Computed values

Calculations on SnB₂O₃Cl₂ (P31m) with SevenNet-l3i5 (machine-learned potential) (remark: doubtful: it includes the strain energy of another functional's geometry) yield a formation energy from the elements of -1.57 eV atom⁻¹.
With HSE06 hybrid DFT, we obtain for Mo₄CoSi (I422) (remark: doubtful: it includes the strain energy of another functional's geometry) a formation energy from the elements of 0.00 eV atom⁻¹.
With DFT-LDA, we obtain for Pt₂NiSi₆ (P-3m1) a formation energy from the elements of -0.46 eV atom⁻¹.
With HSE06 hybrid DFT, we obtain for Mg4ZnSn (P4/mmm) a formation energy from the elements of -0.06 eV atom⁻¹.
With r2SCAN meta-GGA, we obtain for CrAs₂ (Pnnm) (remark: not the ground state; doubtful: it relaxed to a cell whose proportions differ from the given one's by over 8%) a formation energy from the elements of -0.24 eV atom⁻¹.
With r2SCAN meta-GGA, we obtain for ZnGa₂SeSTe₂ (P1) a formation energy from the elements of -0.63 eV atom⁻¹.
Calculations on Ba₂SrW₂O₉ (R-3m) with SOGGA11 (remark: doubtful: it includes the strain energy of another functional's geometry) yield a formation energy from the elements of -2.28 eV atom⁻¹.
With r2SCAN+SOC, we obtain for Fr₂CsScF₆ (I4/m) a formation energy from the elements of -3.53 eV atom⁻¹.
Experiment gives CrB2 (P6/mmm) a formation enthalpy of -30 kcal/mol (298 K). With r2SCAN meta-GGA, we obtain for AlB2-type CrB₂ a formation energy from the elements of -0.34 eV atom⁻¹.
Calculations on KSe₈ (I4/mmm) with AM05 yield a formation energy from the elements of -0.11 eV atom⁻¹.
With vdW-DF2, we obtain for ZrHfS₃Te (P3m1) a formation energy from the elements of -1.54 eV atom⁻¹.
Experiment gives MnTe2 (Pa-3) a formation enthalpy of -30 kcal/mol (298 K). Calculations on MnTe2 (P63/mmc) with rVV10 (remark: not the ground state) yield a formation energy from the elements of -0.08 eV atom⁻¹.
With DFT-LDA, we obtain for In₂ZrN₂ (R-3m) (remark: doubtful: it includes the strain energy of another functional's geometry) a formation energy from the elements of -0.78 eV atom⁻¹.
Calculations on Sn4SSe2Te (Pmm2) with r2SCAN meta-GGA yield a formation energy from the elements of -0.35 eV atom⁻¹.
In the lab, CaSO4 (Cmcm) shows a formation enthalpy of -1432.7 kJ/mol (298 K). Calculations on insoluble anhydrite (CaSO₄) with DFT (PBEsol) yield a formation energy from the elements of -2.31 eV atom⁻¹.
Calculations on CsKSe (R-3m) with DFT-LDA yield a formation energy from the elements of -1.11 eV atom⁻¹.